H-covered Cu(111) at a coverage of 9.1 H atoms/nm², starting from the clean surface, 0.66 nm² slab cell by r2SCAN+rVV10 (remark: from a provisional projection) => mean H-Cu ICOHP (added H bonded to 3 Cu, in an hcp hollow) -1.31 eV, mean H-Cu bond order ICOBI (added H bonded to 3 Cu, in an hcp hollow) 0.17